{"compound": "BaHf2O6Sr", "space_group": "P4/mmm", "system": "+3% biaxial strain in the (001) plane", "method": "RPBE", "calculated band gap [eV]": 3.62}
{"compound": "AlB3N4", "space_group": "Imm2", "system": "at 3 GPa", "method": "GFN1-xTB (tight binding)", "calculated band gap [eV]": 1.06}